According to AM05, normal spinel magnesium orthotitanate [Fd-3m, No. 227] (remark: doubtful) has a reciprocal of the direction-averaged inverse hole effective mass of 1.749 mₑ.
At the hybrid DFT (HSE06) level, a sheet of BiCl3 shows a calculated lowest direct bandgap of 4.319 eV.